First-principles data

[r2SCAN-L] orthorhombic LiCd₂GaSe₂S₂ in Fmm2, #42: LiCd₂GaS₄–LiCd₂GaSe₄ mixing energy (I4̄2m endmembers as reference) = 5.852 meV per atom